Simulation summary

r2SCAN+U gives CsNpVCl6 in P312 an electric field gradient Vzz at Cs of -5.88 ×10²¹ V/m², an asymmetry parameter of the electric field gradient at Cs of 0.00, a magnitude of the Cs quadrupole coupling constant of 0.487 MHz, a highest zero-field quadrupole resonance frequency of the Cs nuclei of 0.104 MHz, an electric field gradient Vzz at V of -0.37 ×10²¹ V/m² and an asymmetry parameter of the electric field gradient at V of 0.00.
r2SCAN gives intermetallic Ti5InBi2 in I4/mcm, tetragonal an electric field gradient Vzz at In of 4.94 ×10²¹ V/m², an asymmetry parameter of the electric field gradient at In of 0.00, a magnitude of the In quadrupole coupling constant of 92.2 MHz, a highest zero-field quadrupole resonance frequency of the In nuclei of 15.4 MHz, an electric field gradient Vzz at Bi of 30.9 ×10²¹ V/m² and an asymmetry parameter of the electric field gradient at Bi of 0.49.
r2SCAN+rVV10 predicts that the lanthanum scandium oxide La3ScO in Pm-3m, cubic has an electric field gradient Vzz at La of -17.7 ×10²¹ V/m², an asymmetry parameter of the electric field gradient at La of 0.00, a magnitude of the La quadrupole coupling constant of 88.2 MHz, a highest zero-field quadrupole resonance frequency of the La nuclei of 18.9 MHz, an electric field gradient Vzz at Sc of 0.00 ×10²¹ V/m² and an electric field gradient Vzz at O of 0.00 ×10²¹ V/m².
r2SCAN predicts that intermetallic CaCo6Ga6 in Immm, orthorhombic has an electric field gradient Vzz at Ca of -1.03 ×10²¹ V/m², an asymmetry parameter of the electric field gradient at Ca of 0.07, a magnitude of the Ca quadrupole coupling constant of 1.02 MHz and a highest zero-field quadrupole resonance frequency of the Ca nuclei of 0.218 MHz.